First-principles data

Q: What does r²SCAN give for NiMn2MgP2 (#115)?
A: The E_f is -0.5 eV/atom.

Q: What does vdW-DF-cx give for PdZnO3 (#161)?
A: The E_f is -0.9 eV/atom.

Q: What does r²SCAN give for SnNi4Ge3 (#6)?
A: The E_f is -0.2 eV/atom.

Task: estimate the r²SCAN+U result for KMnF5 (P4/m).
Answer: E_f -2.7 eV/atom

Task: estimate the r²SCAN+rVV10 result for CsFr2Te2 (#62).
Answer: E_f -1.1 eV/atom

Q: What does r²SCAN give for Si7B6O23 (#146)?
A: The E_f is -2.8 eV/atom.

Q: What does r²SCAN+rVV10 give for MgNa3Rb3S4 (#186)?
A: The E_f is -1.3 eV/atom.

Task: estimate the r²SCAN result for aluminum tantalate (#12).
Answer: E_f -3.2 eV/atom

Task: estimate the GGA-PBE result for zirconium monobromide (#12).
Answer: E_f -0.8 eV/atom

Task: estimate the r²SCAN result for ScCoN (#129).
Answer: E_f -1.2 eV/atom

Task: estimate the r²SCAN+U+rVV10 result for cesium titanium trichloride (#194).
Answer: E_f -2.1 eV/atom
Experiment gives it a formation enthalpy of -245.7 kcal/mol.

Q: What does r²SCAN give for Mn4Nb2Si5 (#72)?
A: The E_f is -0.5 eV/atom.

Q: What does r²SCAN+U give for Ti3La2Ba3O12 (#146) (no spin)?
A: The E_f is -3.5 eV/atom.

Q: What does r²SCAN+U give for O'3-sodium nickel oxide?
A: The E_f is -1.3 eV/atom.

Task: estimate the r²SCAN+rVV10 result for Mg(OH)2·H2O (P21).
Answer: E_f -1.6 eV/atom

Task: estimate the r²SCAN result for Sc6ZrAs3 (P63mc).
Answer: E_f -1.0 eV/atom